Calculated properties

Calculations on SnGeTe3 (P-31m) with HSE06 yield a computed band gap of 0.00 eV.
Calculations on a (110)-oriented slab of MgPdAuZn (thickness ≈ 13 Å, Cu substituted for the outermost Au) with HSE06 yield a computed band gap of 0.00 eV.
Calculations on Zr4Co5RhNi6 (Fmmm) with PBEsol yield a computed band gap of 0.00 eV.
Calculations on the (100) surface of In5Cl3I2 (C2/m) (6.3-Å-thick slab) with WC yield a computed band gap of 1.93 eV.
Calculations on the (101) surface of CrRu5Si4 (P4/mmm) (8.5-Å-thick slab) with r2SCAN (remark: not the ground state; doubtful) yield a computed band gap of 0.00 eV.
Calculations on the (11-20) surface of InAlSb2 (R3m) (11.2-Å-thick slab) with HSE06@PBE yield a computed band gap of 1.11 eV.
Calculations on the (110) surface of TiAu3Zn2 (P4/mmm) (8.6-Å-thick slab) with PBEsol yield a computed band gap of 0.00 eV.
Calculations on 3R-TaS2 with optPBE-vdW yield a computed band gap of 0.00 eV.
Calculations on Ti4NiPt (P4/mmm) with HSE06 yield a computed band gap of 0.00 eV.
With WC, we obtain for the (100) surface of Si2C (I-4m2) (9.7-Å-thick slab) a computed band gap of 0.00 eV.
Calculations on SiGe3S8 (I-42m) with HSE06+D3(BJ) yield a computed band gap of 2.28 eV.
Calculations on the (100) surface of WTaAs3 (C2/m) (5.5-Å-thick slab) with HSE06 yield a computed band gap of 0.00 eV.
With SCAN+rVV10, we obtain for the (001) surface of RbTlAu2I4 (I222) (8.7-Å-thick slab) (remark: doubtful: the result may owe much to the strain of another method's geometry) a computed band gap of 3.03 eV.
Calculations on TaNb2W5 (Cmcm) with SOGGA yield a computed band gap of 0.00 eV.
With PBEsol, we obtain for FeAsTe (P21/c) a computed band gap of 0.62 eV.
With HSE06, we obtain for the (100) surface of Ti2Nb5Mo (I4/mmm) (6.8-Å-thick slab) a computed band gap of 0.00 eV.
With PBEsol, we obtain for TaNbWMo3 (P21/m) a computed band gap of 0.00 eV.
With HSE06, we obtain for MgCoZn12 (C2/m) a computed band gap of 0.00 eV.
With HSEsol, we obtain for the (101) surface of BaSr2Sc2O6 (I4/mmm) (4.0 Å film) a computed band gap of 4.10 eV.
Calculations on the (110) surface of GdCrO4 zircon (10.1-Å-thick slab) with PBEsol yield a computed band gap of 0.00 eV.
Calculations on Ba4MgIn (P4/mmm) with HSE06 yield a computed band gap of 0.00 eV.
With PBEsol+SOC, we obtain for the (110) surface of MnNi2Al3 (P4/mmm) (4.0 Å film) a computed band gap of 0.00 eV.
With LDA, we obtain for the (100) surface of InPS2Se2 (C2) (14.7-Å-thick slab) a computed band gap of 1.49 eV.
Calculations on Ti4Nb4Mo4Co3Cu (P-43m) with PBEsol yield a computed band gap of 0.00 eV.
Calculations on ScCo2Sn (P4/mmm) with HSE06 yield a computed band gap of 0.00 eV.
With LDA, we obtain for the (001) surface of Ir2Rh (I41/amd) (11.4 Å film) a computed band gap of 0.00 eV.
Calculations on HfSiO4 (I41md) with PBEsol yield a computed band gap of 3.26 eV. Measurements on HfSiO4 (amorphous) find a band gap of 6.0 eV.
With HISS, we obtain for the (010) surface of Cs2Cd2SPo2 (C2/m) (11.8-Å-thick slab) a computed band gap of 2.34 eV.
Calculations on Nb3MoNi2Cu2 (P4mm) with PBEsol yield a computed band gap of 0.00 eV.
With HSE06, we obtain for Be4SiGe3P2Sb2As4 (P1) a computed band gap of 0.52 eV.
Calculations on the (110) surface of TaCoNiAl (F-43m) (8.3-Å-thick slab) with HSE06 yield a computed band gap of 0.00 eV.
With PBEsol, we obtain for BaSiTe3 (P-1) a computed band gap of 0.87 eV.